Formula  Space group  Theory  Remark  Magnetization M [μ_B/atom]
Au₃K₂Si₄O₈  No. 2  r²SCAN  -  0.00
Sc4TaC4I  P63/mmc  r²SCAN  -  0.00
CoFe₄GeAs₃  No. 8  r²SCAN  the magnetic order is undecided  1.32
Cu₈Pt₁₆Lu₇Si  No. 123  r²SCAN  -  0.00
ZnBeTe2  R3m  r²SCAN+rVV10  -  0.00
HgRa₃Na₂As₂S₂  No. 164  r²SCAN  -  0.00
Ag2MoO5  C2/c  r²SCAN+U  -  0.00
Hf₂Lu₂O₇  No. 8  HSE  -  0.00